Computed values

C dangling bond back-bonded to three Si atoms near the interface of SiO2 on the polar faces of 4H-SiC (model 3), 0.8 Å into the 4H-SiC from interface 2, the C face, (000-1), of 4H-SiC against SiO2, total charge 0, reaction: C-H → bare C + H in a nearby bond | HSE06 + transition-state theory with a kT/h prefactor (remark: one path at one site in one model; the bonds that change differ from those named; this method missed its lab check) | decadic logarithm of the forward rate constant in 1/s, corrected for zero-point energy, at 125 °C: -31.8 | decadic logarithm of the forward rate constant in 1/s, corrected for zero-point energy, at 400 °C: -13.3 | decadic logarithm of the ZPVE-corrected rate constant of the reverse reaction in s⁻¹ at 125 °C: 10.0 | decadic logarithm of the ZPVE-corrected rate constant of the reverse reaction in s⁻¹ at 400 °C: 11.4